DFT results

When the second intermediate in the aqueous cleavage of the Si-N bond of Si(OSi(OH)3)(OH)2-NHSiH3 (a cluster model of nitride with silica on it) by OH⁻ with N(CH3)4⁺ (3 further explicit waters, etchant at 1 mol/L, its parts already together, associative path; at this point: adduct) is calculated with B3LYP-D4/C-PCM, the Si-N distance (bond to the leaving group) is 2.056 Å.
We ran r2SCAN on HSE06 geometries on Ga on the Si site paired with H at an interstitial site in 4H-SiC (4H polytype, charge -1, spin 1/2, on the quasi-cubic site of Si, about Cs symmetry, nucleus: Si with 4 C at 1.87 to 1.91 Å and 1 H at 1.95 Å, 1.95 Å from the atom with the most spin, mean of 2 alike) (remark: this charge is never the stable one; the isotropic part lacks core polarization) and found that its isotropic ²⁹Si hyperfine coupling a is -30.6 MHz and its axial ²⁹Si hyperfine coupling b (A∥ = a + 2b) is 0.94 MHz.
We ran r2SCAN on an O atom (bonded to 1 Ga and 2 Zn; 3.83 Å from the defect) at an O vacancy (charge +2; the missing O was bonded to 1 In and 2 Ga; nearest metals In at 1.9 Å, Ga at 2.5 Å, Ga at 2.6 Å, Ga at 3.0 Å and Ga at 3.3 Å) in In-Ga-Zn oxide (amorphous, 2:3:1 metal atomic ratio) (remark: not checked against measurements; a learned potential made the glass; without the cell's charged background, about 0.2 eV higher per unit of positive charge; with the core hole its sign may differ) and found that its initial-state O 1s binding-energy shift (relative to its element's mean in the defect-free film) is -0.28 eV and its initial-state O 1s binding-energy shift (relative to the same atom without the defect) is 0.17 eV.
We ran PBEsol on the band of the Hf-O stretch of OH bonded to two Hf (one mode per cell) at the reacting site after the step O-H* + MoOCl4 → O-MoOCl3* + HCl on hydroxylated monoclinic HfO2(-111), with 2.3 terminal OH and 2.3 bridging OH per nm² (1.3 nm² cell) (remark: not checked against measurements; other bonds also changed, which the equation doesn't show; the product may have lower forms; less sure, as it couples to atoms that were held) and found that its infrared intensity (per cell, field normal to the surface) is 12 km/mol.
When SiHCl₃ on Si-terminated TaSi₂(101̄2) with 7.9 Br atoms per nm² preadsorbed (1.53 nm² cell) is calculated with r2SCAN+rVV10//rev-vdW-DF2 (remark: the same calculation in rev-vdW-DF2 missed its lab check on clean surfaces; the surface itself rearranges; the layer has a lower arrangement that the search missed; may include a further rebuilding of the surface), the adsorption energy (negative if bound) is -0.37 eV.
When Ti-substituted Hf₀.₂₅Zr₀.₇₅O₂ with the tetragonal P42/nmc structure and an Ti cation fraction of 6.25% (stress-free, one quasi-random Zr23Hf7Ti2O64 cell) is calculated with HSE06 (remark: not checked against measurements), the shortest edge of the pseudocubic cell is 5.063 Å, the middle edge of the pseudocubic cell is 5.065 Å and the longest edge of the pseudocubic cell is 5.213 Å.
We ran r2SCAN+rVV10 on HBr-treated Al₂O₃(11̄02) (alpha phase, bare before treatment, 8.2 molecules adsorbed per nm²) (1.22 nm² cell) (remark: a rebuilt layer, which a real surface needn't reach; from a provisional projection) and found that its mean ICOHP of the intact back bonds to O before the modification (surface Al bonded to 1 Br of the added atoms) is -5.00 eV and its mean ICOHP of the intact back bonds to O after the modification (surface Al bonded to 1 Br of the added atoms) is -4.34 eV.
When an O atom (bonded to 1 In and 2 Ga; 2.87 Å from the defect) at an O vacancy (charge 0; the missing O was bonded to 1 In and 2 Ga; nearest metals Ga at 1.5 Å, In at 1.9 Å, Ga at 2.2 Å, Ga at 3.4 Å and Ga at 3.5 Å) in In-Ga-Zn oxide (amorphous, 3:2:1 metal atomic ratio) is calculated with r2SCAN (remark: not checked against measurements; a learned potential made the glass; with the core hole its sign may differ), the initial-state O 1s binding-energy shift (relative to its element's mean in the defect-free film) is -0.08 eV and the initial-state O 1s binding-energy shift (relative to the same atom without the defect) is -0.07 eV.
We ran ωB97M-V//ωB97X-D3(BJ) on the gas-phase ligand exchange Pt(CH3)3Cp + GeH4 → PtH(CH3)2Cp + GeH3CH3 (remark: not checked against measurements; part of the path wasn't followed, so the barrier may be higher) and found that its activation enthalpy at 298 K (from separated reactants, singlet path) is 158.6 kJ/mol.
We ran r2SCAN+rVV10 on a surface O atom (bonded to 2 Si, and to S of the adsorbate; 2.7 Å below the adsorbate-free surface's top heavy atom) beside adsorbed atomic S on silylated SiO₂ (α-cristobalite, (101) face) with 2.4 –OSi(CH₃)₃ and 2.4 residual OH per nm² (coverage 0.61 per nm²) (remark: one of several forms of this termination; at best metastable, as a reacted form is lower) and found that its shortest bond length O-Si is 1.70 Å, its longest bond length O-Si is 1.79 Å and its bond length O-S (to the adsorbate) is 1.81 Å.
When interstitial C in Ti5Si3 (P63/mcm) (most stable site, C next to 6 Ti, C taken from CH4 with release of H2) is calculated with r2SCAN (remark: not checked against measurements), the solution energy (without zero-point energy) is -0.67 eV and the solution energy (with zero-point energy) is -1.24 eV.
When atomic Mg on a single SnS₂ sheet (1T polytype, isolated adatom) is calculated with r2SCAN+rVV10 (remark: this method missed its lab check on barriers), the hopping diffusion barrier in the easiest direction is 0.797 eV.
When BH₃ adsorbed on the Rh(211) surface precovered with 10.3 × 10^14 B atoms/cm² (1.07 nm² cell) is calculated with RPBE//rev-vdW-DF2 (remark: the same calculation in rev-vdW-DF2 missed its lab check on clean surfaces), the adsorption energy (negative if bound) is -1.95 eV and the change in adsorption energy from the clean surface (positive if weaker) is 0.20 eV.
When antipolar orthorhombic (Pbca) ZrO2 with Ca on 6.25% of the cation sites and Mo on 6.25% of the cation sites (stress-free, one quasi-random Zr28Ca2Mo2O64 cell) is calculated with r2SCAN+rVV10 (remark: not checked against measurements), the shortest edge of the pseudocubic cell is 5.037 Å, the middle edge of the pseudocubic cell is 5.093 Å and the longest edge of the pseudocubic cell is 5.256 Å.
When the third transition state in the aqueous cleavage of the Ge-Ge bond of Ge(OGeH3)2(GeH3)-GeH3 (a cluster model of germanium under its native oxide) by HF (3 further explicit waters, etchant at 1 mol/L, associative path; at this point: H transfer) is calculated with B3LYP-D4/C-PCM, the Ge-Ge distance (bond to the leaving group) is 4.975 Å and the magnitude of the imaginary frequency is 795 cm-1.
When the decomposition of surface-bound CN to surface-bound carbon and nitrogen atoms on aluminum/ruthenium-terminated RuAl(110) is calculated with harmonic transition-state theory on RPBE//rev-vdW-DF2 (remark: the surface itself rearranges), the log10 of the forward rate constant in s⁻¹ (200 °C) is -5.9, the log10 of the forward rate constant in s⁻¹ (300 °C) is -2.7, the log10 of the forward rate constant in s⁻¹ (400 °C) is -0.5 and the log10 of the backward rate constant in s⁻¹ (300 °C, per site at unit coverages) is -7.2.
We ran r2SCAN + transition-state theory with a kT/h prefactor on a Ge dangling bond (backed by two Ge and one O) near the interface of Al2O3 on Ge(001) (0.9 Å into the Ge from interface 1, the upper (001) face of Ge against Al2O3, total charge -1, reaction: Ge-H + H in a bond of the channel → bare Ge + H2) (remark: one path at one site in one model; not checked against measurements) and found that its log10 of the zero-point-corrected reverse rate per second (at 125 °C) is -7.8 and its log10 of the zero-point-corrected reverse rate per second (at 400 °C) is 0.9.
When the gas-phase reaction HfI4 + SiCl(OSiH3)3 → HfClI3 + SiI(OSiH3)3 (second reactant: a molecular model of a chloride; surface modeled: silica) is calculated with ωB97M-V//ωB97X-D3(BJ) (remark: not checked against measurements), the Gibbs energy of reaction at 100 °C and 1 bar is 0.1 kJ/mol, the Gibbs energy of reaction at 200 °C and 1 bar is -1.7 kJ/mol, the Gibbs energy of reaction at 300 °C and 1 bar is -3.5 kJ/mol and the Gibbs energy of reaction at 400 °C and 1 bar is -5.5 kJ/mol.
When the reaction Ir(hfac)(CO)2* → Ir(hfac)(CO)* + CO* on Ir(111) precovered with 5.6 NH per nm² (1.61 nm² cell, hfac: hexafluoroacetylacetonate) is calculated with rev-vdW-DF2 (remark: this method missed its lab check on clean surfaces' barriers; the layer has a lower arrangement that the search missed; the barrier may be too high, as the path starts above the reactants' lowest state; counts from the reactant's rearranged layer; the top may be too high, as its layer is in a higher form than the reactant's; the search may have missed a lower arrangement of the layer), the energy of the transition state relative to the gas-phase reactant is -1.94 eV and the energy of the transition state less that on the clean surface, both relative to the gas is 0.59 eV.
We ran r2SCAN on an In atom (bonded to 4 O and 1 H; to 5 O without the defect; 1.82 Å from the defect) at an O vacancy with one H 2.2 Å away (charge -1; as H on metal; the missing O was bonded to 2 In and 1 Zn; the metals nearest to the vacant site are Zn at 1.7 Å, In at 2.0 Å, In at 2.4 Å, Zn at 2.9 Å and Ga at 3.5 Å) in amorphous In-Ga-Zn oxide (In:Ga:Zn = 2:1:2) (remark: not checked against measurements; a learned potential made the glass; metals trap two of the electrons, and in HSE06 such forms are almost never as stable as charge +1; without the cell's charged background, about 0.2 eV higher per unit of positive charge; with the core hole its sign may differ) and found that its initial-state In 1s binding-energy shift (relative to its element's mean in the defect-free film) is 0.29 eV and its initial-state In 1s binding-energy shift (relative to the same atom without the defect) is 1.01 eV.
We ran r2SCAN on an Al vacancy near the interface of Si3N4 on the polar faces of Al0.25Ga0.75N (1.4 Å into the Al0.25Ga0.75N from interface 2, the N face, (000-1), of Al0.25Ga0.75N against Si3N4, at a site bonded to 4 N) (remark: one site in one model; includes a wider rearrangement of the stack; not converged with the cell's size; the same calculation in HSE06 missed its lab check) and found that its transition level above valence band of Al0.25Ga0.75N (-1/-2) is 1.20 eV and its transition level above valence band of Al0.25Ga0.75N (-2/-3) is 1.87 eV.
When sodium and yttrium co-doped ZnO, rocksalt phase, at 25% and 25% of the cation sites, respectively (stress-free, one quasi-random Zn24Na12Y12O48 cell) is calculated with PBEsol (remark: not checked against measurements), the lattice constant a is 4.544 Å.
When a Ga atom (bonded to 4 O; 3.95 Å from the defect) at interstitial H (charge -1; as H on metal; nearest metals Zn at 1.7 Å, Zn at 1.7 Å, Ga at 2.6 Å, Ga at 3.0 Å and Zn at 3.4 Å) in a-Ga-Zn-O (cation ratio Ga:Zn = 1:1) is calculated with HSE06 on r2SCAN geometries (remark: such values missed their lab check; a learned potential made the glass; the structure isn't a minimum in HSE06; usually not the lowest form at this charge), the quadrupole coupling C_Q of ⁷¹Ga is 16.7 MHz.
We ran HSE06 ΔSCF on r2SCAN geometries on Ga at a substitutional site paired with N at a substitutional site in Ge (at the measured lattice, charge 0, atom: Ge with 1 N at 2.08 Å and 3 Ge at 2.50 to 2.52 Å, 2.1 Å from the defect) (remark: such values missed their lab check; one k-point can split like atoms by about 0.3 eV) and found that its core-level Ge 2p binding-energy shift (relative to the perfect crystal) is 0.70 eV.
When an O atom (neighbours Ga at 1.79 Å (which has 4 O), Ga at 1.88 Å (5 O), Ga at 2.21 Å (5 O); 3.57 Å from the defect) at an O vacancy (charge +2; the missing O was bonded to 1 In, 2 Ga and 1 Zn; nearest metals In at 2.4 Å, Ga at 2.5 Å, Zn at 2.7 Å, Ga at 2.8 Å and Zn at 3.2 Å) in In-Ga-Zn oxide (amorphous, 1:4:1 metal atomic ratio) is calculated with LAK on r2SCAN geometries (remark: such values missed their lab check; a learned potential made the glass; includes a lasting rearrangement of the glass), the quadrupole coupling C_Q of ¹⁷O is -3.32 MHz and the field-gradient asymmetry η is 0.82.
When an ordered monolayer of the thiol C12H26S (R-SH → RS* + ½ H2, R = dodecyl) on bare Ni(111) (5.5 molecules per nm², 2 per cell) is calculated with rev-vdW-DF2 (remark: this kind of calculation missed its lab check; not fully relaxed), the monolayer thickness (from the uncoated surface's top atom to the molecules', not counting H) is 16.0 Å.
We ran r2SCAN on ZrO₂ in the polar orthorhombic Pca2_1 structure with S substituted on 3.12% of the anion sites (stress-free, Zr32O62S2 cell, uniform polarization reversal through the tetragonal structure) (remark: the same calculation in r2SCAN+rVV10 missed its lab check; the tetragonal structure is distorted; real films switch at far lower fields) and found that its intrinsic coercive field from the path's steepest slope (forward) is 14.6 MV/cm and its intrinsic coercive field from the path's steepest slope (backward) is 16.9 MV/cm.
We ran TASK on r2SCAN+rVV10 geometries on a shorted capacitor of polar (Pca21) Hf0.5Zr0.5O2 (001) between O-ended IrO2(100) electrodes (8 cation planes thick, ordered alloy, rutile IrO2 strained to fit the film, abrupt single-domain model, polarization counted from cubic fluorite, with 1 O added for each outermost cation at its top interface) (remark: not checked against measurements; carriers spilled into the film in r2SCAN+rVV10, so barriers and fields reflect a pinned band edge, not the interface) and found that its difference between the polarities in the two interfaces' mean electron barrier (polarized up minus down) is 1.71 eV.
When Pca21 Y:HfO₂ (6.25% Y on the cation sublattice, 1.56% compensating V_O on the O sublattice, dopants filling adjacent (001) cation planes in sequence) (stress-free, Hf30Y2O63 cell, uniform polarization reversal with the polar and spacer layers swapping roles) is calculated with HSE06 on r2SCAN+rVV10 geometries (remark: another path to the same state is lower), the computed band gap (at the transition state) is 5.22 eV.
We ran r2SCAN on vacancy-assisted Cu migration in Ni₂Si (No. 62) (on Ni's site, paired with a vacancy of Ni, axes b < a < c) (remark: not checked against measurements; activation energies built on it missed their lab check) and found that its migration barrier (along [010]) is 1.21 eV, its upper bound on the migration barrier (within the (100) plane) is 1.32 eV, its upper bound on the migration barrier (in all three dimensions) is 1.46 eV and its top of the highest hop in which the guest moves (above the lowest guest-vacancy pair) is 1.21 eV.
We ran r2SCAN+rVV10 on Ti(NMe2)4 adsorbed on bare GaN(10-10) (coverage 1.01 per nm², intact) (remark: partly dissociated, with a bond stretched by over 18%) and found that its net Bader charge on the adsorbate is 0.04 e and its vacuum level shift on adsorption is -1.48 eV.
We ran HSE06+rVV10 on r2SCAN+rVV10 geometries on Ta adatom on a free-standing 1T-SnS₂ monolayer with a nearest-neighbour S divacancy across the layer, one vacancy in the top and one in the bottom face (remark: not checked against measurements; a lower state that displaces an atom of the sheet isn't counted) and found that its barrier to pass through the sheet from its deepest site is 1.33 eV.